First-principles data

- CHC on Co(0001): rev-vdW-DF2 shortest C–Co bond length between adsorbate and surface 1.83 Å, C–C bond distance in the adsorbate 1.37 Å, carbon–hydrogen bond length in the adsorbate 1.10 Å
- cyclo[C(CC)CCHCHCH] adsorbed on Al/Co-terminated CoAl(110): rev-vdW-DF2 shortest C–Co bond length between adsorbate and surface 1.86 Å, shortest C–Al bond length between adsorbate and surface 2.12 Å, length of the longest C-C bond within the adsorbed species 1.47 Å
- CO adsorbed on the Si-terminated CoSi2(111) surface pre-covered by 2.7 Co nm⁻², simulation cell of 1.12 nm² in the surface plane: rev-vdW-DF2 (remark: the program warned about an electronic state) shortest C–Co bond length between adsorbate and surface 1.75 Å, carbon–oxygen bond length in the adsorbate 1.16 Å
- adsorbed CH2NC on Co/Si-terminated CoSi(100): rev-vdW-DF2 shortest C–Co bond length between adsorbate and surface 1.81 Å, shortest C–Si bond length between adsorbate and surface 2.02 Å, longest C–N bond in the adsorbed species 1.43 Å, carbon–hydrogen bond length in the adsorbate 1.10 Å